Simulation summary

As2 Ca1 O8 V1 (space group #12) was studied in r2SCAN (remark: doubtful), where its hole mass (harmonic mean over directions) equals 2.428 m_e.

Within mTASK, Bi1 Ca1 O6 Sb1 (space group #149) is found to have a hole mass (harmonic mean over directions) of 3.997 m_e.

Within rVV10, an ultrathin sheet of S2 Sb2 Te1 (space group #160) (2 layers) (remark: doubtful: the gap is so narrow that the bands may be inverted) is found to have a hole mass (harmonic mean over directions) of 0.841 m_e.

Within PBEsol, Cd2 Mg2 Se1 Te3 (space group #38) is found to have a hole mass (harmonic mean over directions) of 0.286 m_e, a shear modulus (Hill average) of 13.24 GPa, a Young's modulus (Hill average) of 35.83 GPa, a highest zone-centre vibration of the computed cell of 274.4 cm⁻¹, an energy of mixing from Cd4SeTe3 and Mg4SeTe3 in the Amm2 structure of 2.843 meV/atom and a Poisson's ratio (Hill average) of 0.353.

An ultrathin sheet of Mo2 S7 Se3 W3 (space group #8) (1 layer) was studied in r2SCAN+D3(BJ) (remark: doubtful), where its hole mass (harmonic mean over directions) equals 0.482 m_e.

Cd1 Ge1 In2 N4 (space group #121) was studied in r2SCAN, where its hole mass (harmonic mean over directions) equals 0.161 m_e, its shear modulus (Hill average) equals 63.78 GPa, its Young's modulus (Hill average) equals 167.7 GPa, its elastic constant C11 equals 211.4 GPa, its elastic constant C12 equals 121.7 GPa and its elastic constant C13 equals 128.5 GPa.

Ge1 S6 Sn1 Zn2 (space group #146) was studied in rev-vdW-DF2, where its hole mass (harmonic mean over directions) equals 0.490 m_e and its energy of mixing from ZnGeS3 and ZnSnS3 in the R-3 structure equals 5.362 meV/atom.

Lu1 Mo1 N3 (space group #161) was studied in PBEsol (remark: doubtful), where its hole mass (harmonic mean over directions) equals 1.949 m_e.